First-principles data

With PET-OMat-S (machine-learned potential), we obtain for a Li substitutional on Au (11-fold site) in CoAu2In2 in P3m1 (1 in every 12 substituted) a substitution energy of -0.23 eV.